Calculated properties

Co16Nb6Ge7 (Fm-3m, no. 225) by DFT-r2SCAN -> DOS at EF 0.44 per eV per atom
Au2Pt5La5 (C2/m, no. 12) by DFT-r2SCAN -> DOS at EF 0.56 per eV per atom